Calculated properties

| Crystal | Symmetry | System | Method | Remark | Ionization energy [eV] | lab value |
|---|---|---|---|---|---|---|
| Ba5Sb4 | Cmce | (001) surface, 13.5 Å film | r²SCAN | - | 2.64 | - |
| trigonal BiCsNa2(10-11) slab | P-3m1 | 8.9 Å thick layer | GGA-PBEsol | - | 2.73 | - |
| monoclinic AsMgPSi(010) slab | Cc | 12.4 Å thick layer | SCAN | - | 5.50 | - |
| orthorhombic AsSbSr3(100) slab | Pmmn | 7.1 Å thick layer | HSE | - | 4.07 | - |
| Sb6SeTe8 | - | two-dimensional structure | GGA-PBEsol | - | 4.96 | - |
| HfS9SeSn4 | - | two-dimensional structure | HSE | - | 6.83 | - |
| rhombohedral BaF6Re(11-20) slab | R-3m | 11.2 Å thick layer | HISS | - | 7.81 | - |
| rhombohedral AsInTeZn(11-20) slab | R3m | 6.4 Å thick layer | HSEsol+SOC | - | 5.46 | - |
| CsNaTe | P4/nmm | (100) surface, 7.9 Å film | GGA-PBEsol | - | 3.84 | - |
| BBrMg2N2 | - | (010)-cut slab, t ≈ 10 Å, outermost B atoms replaced with P | GGA-PBEsol | - | 4.83 | - |
| Sr2SiO4 | P21/m | (110) surface, 7.7 Å film | LDA | - | 4.04 | - |
| GaAs | P42/mnm | (100) surface, 13.8 Å film | GGA-PBEsol | - | 5.04 | GaAs (F-43m): ionisation energy 5.66 eV (single crystal, (100) face, S-passivated surface, not clean, UPS) |
| monoclinic Ba5Bi2O2(010) slab | C2/m | 11.1 Å thick layer | r2SCAN+D3(BJ)-ATM | - | 2.30 | - |
| monoclinic HgI2Pb2S2(010) slab | C2/m | 8.9 Å thick layer | GGA-PBEsol | - | 5.75 | - |
| orthorhombic CdHg2STe2(100) slab | Imm2 | 4.5 Å thick layer | SCAN+rVV10 | - | 5.23 | - |
| monoclinic CuGaOS(001) slab | P2_1/c | 14.7 Å thick layer | r2SCAN+SOC | - | 4.96 | - |
| monoclinic Al2O3(001) slab | P2_1/c | 7.5 Å thick layer | HSE12s | - | 8.13 | - |
| monoclinic CdO3SnZn(010) slab | P2_1/m | 4.4 Å thick layer | HSE | - | 6.05 | - |
| KLi2SbSe4 | I-42m | (100) surface, 7.0 Å film | r²SCAN | - | 6.07 | - |
| trigonal CaGeO6Se(11-20) slab | P312 | 7.3 Å thick layer | HSE | - | 8.27 | - |
| Ga2SnTe | I-42d | (110) surface, 13.1 Å film | HISS+SOC | - | 4.85 | - |
| rhombohedral ordered ZnS0.5Te0.5(11-20) slab | R3m | 8.1 Å thick layer | WC | - | 5.54 | - |
| RbGeF2Cl | P21/m | (010) surface, 15.0 Å film | vdW-DF-C09 | - | 5.79 | - |
| trigonal As5Ga6Sb(10-10) slab | P31m | 6.1 Å thick layer | GGA-PBEsol | - | 5.20 | - |
| monoclinic Cd2PbSeTe2(010) slab | Cm | 11.3 Å thick layer | LDA | - | 5.11 | - |
| BaPtTe | P63/mmc | (11-20) surface, 6.9 Å film | GGA-PBEsol | - | 3.69 | - |
| monoclinic ordered Mg0.5Hg0.5Se(010) slab | Cm | 4.3 Å thick layer | HSE | - | 6.44 | - |
| rhombohedral ClHNiO(010) slab | R3m | 4.9 Å thick layer | HSE | - | 7.35 | - |
| TlAt | Fm-3m | (001) surface, 7.0 Å film | HSE | doubtful: the k-points may have missed a band edge, or a crossing of bands | 5.57 | - |
| Tl2HSBr | - | (100) film, about 12 Å thick (on the ordered crystal's own axes), with Cs for the outermost Tl | LDA | - | 4.40 | - |
| Mo4S5Se2Te | - | Cl substituting for Se (site 2 of 2) in a sheet, 1 in 8 | r2SCAN+rVV10 | doubtful | 4.44 | - |
| monoclinic Al2InSb3(010) slab | Cc | 6.7 Å thick layer | r²SCAN | - | 5.03 | - |